First-principles data

Q: What does LDA give for Cs2Tl2I3Cl3 (R3m, #160) (+1% equibiaxial strain in (0001), other strain components zero) (remark: doubtful)?
A: The electron effective mass m* is 0.25 m_e.

Q: What does r2SCAN give for Al4HfTiO10 (Amm2) (-2.4% biaxial strain in the (001) plane)?
A: The electron effective mass m* is 4.65 m_e.

Q: What does rVV10 give for Sr2ZrSnO6 (Fm-3m)?
A: The electron effective mass m* is 0.37 m_e.

Q: What does PBEsol give for Ga3AlB2N6 (Cm, #8) (under 12 GPa)?
A: The electron effective mass m* is 0.46 m_e.

Q: What does PBEsol give for TiWO5 (Pm) (+2% biaxial strain in the (001) plane, other dimensions held)?
A: The electron effective mass m* is 0.78 m_e.

Q: What does PW91 give for a sheet of Mo2SeS3 (+1.6% uniaxial strain along a shortest lattice vector)?
A: The electron effective mass m* is 0.48 m_e.

Q: What does r2SCAN give for α-tellurium dioxide (-1.2% uniaxial strain parallel to [110])?
A: The electron effective mass m* is 0.93 m_e.

Task: estimate the LAK result for YScN2 (I4_1/amd, #141).
Answer: electron effective mass m* 0.25 m_e

Task: estimate the PBEsol result for PbSc2SnO6 (R32, #155).
Answer: electron effective mass m* 1.63 m_e

Task: estimate the LDA result for lithium metathioborate (LiBS2) (P3m1, #156) (under uniaxial strain of +2% in the [0001] direction, other dimensions fixed).
Answer: electron effective mass m* 0.39 m_e

Task: estimate the rev-vdW-DF2 result for In2B3N5 (Fmm2).
Answer: electron effective mass m* 0.56 m_e

Task: estimate the AM05 result for Na3BN2 (P2_1/c, #14).
Answer: electron effective mass m* 0.46 m_e